Calculated properties

| formula | symmetry | system | method | remark | result |
|---|---|---|---|---|---|
| Zr$_{2}$Ir$_{2}$BiSb | P$\bar{4}$m2, no. 115 | - | DFT (LDA) | - | directionally averaged hole effective mass (harmonic mean) 0.304 m_e; VRH shear modulus G 69.54 GPa; E$_{VRH}$ 182.8 GPa; elastic modulus C$_{11}$ 258.3 GPa; elastic modulus C$_{12}$ 114.8 GPa |
| wolframite-type ScTaO$_{4}$ | - | uniaxial strain ε = +1% along [100] | DFT (r2SCAN) | - | lowest zone-center optical phonon frequency (negative if imaginary) 115.1 1/cm; mean electronic dielectric constant ε$_{∞}$ 4.663; static refractive index n(0) averaged over directions 2.159 |
| K2CdSiS4 | I-42m | - | PET-OMAD-S (machine-learned potential) | - | ΔE$_{f}$ -1.00 eV atom⁻¹ |
| CdGa$_{2}$SnAs$_{4}$ | I$\bar{4}$2m, no. 121 | - | DFT-PBEsol | - | lowest zone-center optical phonon frequency (negative if imaginary) 54.20 1/cm |
| Sc$_{4}$As$_{3}$Se | Pm$\bar{3}$m, no. 221 | - | DFT-PBEsol | without LO-TO splitting | highest optical phonon frequency at Γ 258 1/cm |
| Tl$_{4}$GeSb$_{2}$Te | I$\bar{4}$2m, no. 121 | - | PET-MAD-S 1.6 (machine-learned potential) | - | elastic modulus C$_{44}$ 20.28 GPa; isotropic Poisson ratio (VRH) 0.342; longitudinal sound velocity v$_{l}$ (polycrystalline) 2.834 km/s; transverse acoustic velocity v$_{T}$ in polycrystalline form 1.390 km/s; elastic-constant Debye temperature T$_{D}$ 140.5 K |
| ordered In$_{0.5}$Ga$_{0.25}$Al$_{0.25}$P$_{0.75}$Sb$_{0.25}$ | Cm, no. 8 | - | r²SCAN+D3(BJ) | - | average electron effective mass 0.13 m_e |
| ordered AlP$_{0.4}$As$_{0.6}$ | I$\bar{4}$m2, no. 119 | external pressure of 3 GPa | r²SCAN+D4 | - | lowest zone-center optical phonon frequency (negative if imaginary) 80.31 1/cm; mean electronic dielectric constant ε$_{∞}$ 7.751; static refractive index n(0) averaged over directions 2.784 |
| Ag2ZnGeS3Se | Cm, #8 | - | PET-OMat-S+D3(BJ) (machine-learned potential) | - | lowest zone-center optical phonon frequency (negative if imaginary) 41.76 1/cm |
| Al2SnSe | I-42d | +2% biaxial strain in the (110) plane | DFT-PBEsol | - | lowest zone-center optical phonon frequency (negative if imaginary) 63.20 1/cm |
| Cd$_{3}$Sc$_{3}$As$_{3}$SeS$_{2}$ | Cm, no. 8 | - | DFT (r2SCAN) | - | density ρ 4.241 g/cm^3; average nearest-neighbor distance ⟨d$_{NN}$⟩ 2.561 Å; lattice parameter a 7.395 Å; b-axis length 12.81 Å; unit-cell parameter c 7.365 Å; β angle of the conventional unit cell 109.5 ° |
| Ba2MgSbO6 | Fm-3m | - | vdW-DF2 | - | lowest zone-center optical phonon frequency (negative if imaginary) 116.1 1/cm |
| TiGeO$_{4}$ | P$\bar{4}$2$_{1}$m, no. 113 | - | DFT (r2SCAN) | - | ΔE$_{f}$ -2.53 eV atom⁻¹ |
| antifluorite Ca$_{2}$Sn | - | - | PET-OMAD-S (machine-learned potential) | - | mean atomic volume 34.7 Å³ per atom |
| LaGdCo6B4 | P6/mmm | - | DFT-PBEsol | - | isotropic Poisson ratio (VRH) 0.276; longitudinal sound velocity v$_{l}$ (polycrystalline) 6.430 km/s; transverse acoustic velocity v$_{T}$ in polycrystalline form 3.576 km/s; elastic-constant Debye temperature T$_{D}$ 535.9 K |
| BeZnTe$_{2}$ | P3m1, no. 156 | - | optPBE-vdW | - | bulk modulus B 48 GPa |